DFT results

r2SCAN+rVV10 run on bare bixbyite Y2O3(111), etch step *OH + *OH → *O + H2O(g) (H2O forming from OH and a neighbouring OH; once the site has reacted with 2 HBr), 1.94 nm² cell (remark: the saddle may be that of another motion) finished: O-H distance at the transition state (a bond that the reaction forms) = 0.97 Å, oxygen–hydrogen separation in the transition state for the bond that breaks = 3.02 Å, O-Y distance at the transition state (a bond that the reaction breaks, shortest of 3) = 2.58 Å, O-Y distance at the transition state (a bond that the reaction breaks, longest of 3) = 3.12 Å